Crystal	Symmetry	Case	Method	Result
B2NP	P-4m2	-	LAK	harmonic average of the effective mass of holes over crystal directions 0.320 m_0
Ta2W3C5	P-6m2	-	optB86b-vdW	V/N 11 Å3/atom
TaHfSi2O7	C2	-	TM	DOS within ~0.4 eV of EF 0.256 states/eV per atom
TaW4	I4/mmm	-	r²SCAN	V/N 16 Å3/atom
KRb2CsH4	P4/mmm	(001) in-plane biaxial strain of -3%	PBEsol	softest optical mode frequency at q = 0 (negative if unstable) 35.55 1/cm
InB3P4	Cm	-	MACE-MPA-0 (machine-learned potential)	compression modulus 119 GPa
Ga4SeS3	Cm	-	MACE-MPA-0+D3(BJ) (machine-learned potential)	compression modulus 37 GPa
NbFe4	I4/mmm	-	PBEsol	second-order elastic constant C13 181.4 GPa; second-order elastic constant C33 301.1 GPa; second-order elastic constant C44 89.38 GPa; max. atomic spin moment ms 2.472 Bohr magnetons; isotropic Poisson ratio (VRH) 0.344; longitudinal wave speed cL in a polycrystal 5.987 km/s